| Formula | Functional | Field strength for an electron impact ionisation rate of 10⁴ per cm [MV/cm] |
|---|---|---|
| 16 µm of 2H-Al2GaInN4, doped to 2e15 cm⁻³ | PBE bands corrected to HSE06 with PBE electron-phonon scattering, in an energy-diffusion equation | 3.96 |
| layer of sphalerite-structure GaN 40 micrometres thick containing 2 × 10¹⁵ dopants per cubic centimetre | PBE bands corrected to HSE06 with PBE electron-phonon scattering, in an energy-diffusion equation | 3.01 |
| 9 µm of 2H-BP, doped to 2e15 cm⁻³ | PBE bands corrected to HSE06 with PBE electron-phonon scattering, in an energy-diffusion equation | 1.14 |
| layer of sphalerite-structure BN 17 micrometres thick containing 2 × 10¹⁵ dopants per cubic centimetre | PBE bands corrected to HSE06 with PBE electron-phonon scattering, in an energy-diffusion equation | 7.37 |